Calculated properties

| Crystal | Space group | Case | Method | Remark | Surface energy [J/m2] |
|---|---|---|---|---|---|
| Cs2BaSn2S4 | C2/m | (010) surface, 6.2 Å film | DFT (PBEsol) | - | 0.36 |
| Zr4SnC2Se | #187 | (11-20) surface, film 8.5 angstroms in thickness | HSE06 hybrid DFT | doubtful: it includes the strain energy of another functional's geometry | 2.06 |
| Ag2CdSiSeTe3 | #8 | (010) surface, film 8.8 angstroms in thickness | DFT (PBEsol) | - | 0.37 |
| Rb2NaP | P63/mmc | (10-10) surface, 13.7 Å film | BLYP | - | 0.33 |
| Ag2GeS2Te | #44 | (100) surface, film 6.2 angstroms in thickness | HISS | doubtful: it includes the strain energy of another functional's geometry | 0.33 |
| Ca2GaGeAs | #11 | (010) surface, film 8.3 angstroms in thickness | r2SCAN+D3(BJ) | doubtful: it includes the strain energy of another functional's geometry | 0.98 |
| Mo2C | Pnnm | (010) surface, 10.4 Å film | r2SCAN+D3(BJ)-ATM | - | 3.40 |
| PtNi2Cu3 | #166 | (0001) surface, film 12.5 angstroms in thickness | r2SCAN+rVV10 | - | 1.83 |